First-principles data

Compound  Space group  System  Functional  Remark  Result  experimental value
GeSi2N4  Cc  neutral N-on-Ge antisite, 28-atom cell, from the pure elements  PET-OMat-S (machine-learned potential)  -  formation energy 6.81 eV  -
Pd₂Pt₂SiGe₃  Pm, No. 6  -  GGA-PBEsol  -  density of states within about 0.4 eV of the Fermi level 0.275 states/eV per atom; energy of mixing from PdPtGe2 and PdPtSi2 in the Pmc21 structure 7.812 meV/atom  -
NaLi₃Cu₄O₄  Imm2, No. 44  -  MACE-MPA-0 (machine-learned potential)  -  bulk modulus 57 GPa  -
Co₄Cu  Immm, No. 71  -  PET-OMat-S (machine-learned potential)  -  shear modulus (Hill average) 81.69 GPa; Young's modulus (Hill average) 212.6 GPa; Poisson's ratio (Hill average) 0.301; longitudinal speed of sound in a polycrystal 5.651 km/s; transverse speed of sound in a polycrystal 3.014 km/s; elastic Debye temperature 450.0 K  -
GeSi₃C₃Sn  P3m1, No. 156  Sb_Ge, sublattice concentration 1/4  DFT-LDA  doubtful: it includes the strain energy of another functional's geometry  substitution energy 1.36 eV  -
tohdite (HAl₅O₈)  -  Sn_Al (site 2 of 3), sublattice concentration 1/10  AM05  -  computed widest gap near the Fermi level 2.888 eV; computed gap between filled and empty levels 0.000 eV  -
MnPtSb  F-43m  neutral Pt-on-Sb antisite, 24-atom cell, from the pure elements  SevenNet-0 (machine-learned potential)  -  formation energy 1.25 eV  -
CuGaSeTe  Cc, No. 9  -  PET-OMAD-S (machine-learned potential)  -  volume 24.1 Å³ per atom  -
(11-20) HfTa surface  R-3m, No. 166  9.1 Å thick  r2SCAN meta-GGA  -  work function 3.30 eV  -
C16 Zr2Ni  I4/mcm  -  PW91  -  density of states within about 0.2 eV of the Fermi level 1.096 states/eV per atom  -
(001) ScZr₂C₃ surface  I4/mmm, No. 139  6.9 Å thick  GGA-PBE  -  surface energy 1.64 J/m²  -
EuIn₂As₂  P6₃/mmc, No. 194  neutral Inᵢ, cell size N_atoms = 30  r2SCAN meta-GGA  -  net spin moment of the cell 41.57 μB; largest spin moment on one atom 6.806 μB  -
(100) NbNiAl₂ surface  I-4m2, No. 119  7.6 Å thick  GGA-PBE  -  surface energy 1.81 J/m²  -
CuRu₃  Pm-3m, No. 221  -  r2SCAN meta-GGA  -  density of states within about 0.4 eV of the Fermi level 0.970 states/eV per atom; spin polarisation near the Fermi level 3.48 %; largest spin moment on one atom 0.942 μB  -
Li2ZnSi3  P3m1  (11-20) surface, 4.1 Å film  GGA-PBE  doubtful: the gap is so narrow that the bands may be crossed or inverted  computed band gap 0.10 eV  -
HfZrTi₂O₈  Pm, No. 6  neutral Tiᵢ, relative to the pure elements, supercell of 24 atoms  GGA-PBE  -  formation energy 1.50 eV  -
FeSi-type RuSi  -  -  r2SCAN meta-GGA  -  formation energy -0.66 eV per atom  RuSi (phase not stated): formation enthalpy -67 kJ/mol (298 K)
In2GaAlO6  R3  Pb substituting for In (site 2 of 2), 1 in 8  PBE+D3  -  largest spin moment on one atom 0.342 μB  -
Hg₂Al₃InSe₈  C2, No. 5  -  GGA-PBEsol  -  formation energy -0.61 eV per atom  -
(11-20) CdZnO₂ surface  R3m, No. 160  8.4 Å thick  GGA-PBEsol  -  electron affinity 4.97 eV  -
TaSiC₂  P3m1, No. 156  -  GGA-PBE  -  density of states within about 0.2 eV of the Fermi level 0.494 states/eV per atom; mean Fermi velocity 3.253 10⁵ m/s; shear modulus (Hill average) 100.4 GPa; Young's modulus (Hill average) 257.5 GPa; elastic constant C11 365.5 GPa; elastic constant C12 115.2 GPa  -
PdAuSn₈  C222, No. 21  -  DFT-LDA  -  density of states within about 0.2 eV of the Fermi level 0.423 states/eV per atom  -
MgZn₃O₄  P-43m, No. 215  -  GGA-PBE  -  shear modulus (Hill average) 41.97 GPa; Young's modulus (Hill average) 113.3 GPa; energy of mixing from ZnO and MgO in the F-43m structure -9.416 meV/atom  -
(11-20) GaAl₄P₄As surface  R3m, No. 160  3.9 Å thick  HSE06 hybrid DFT  -  computed band gap 2.92 eV  -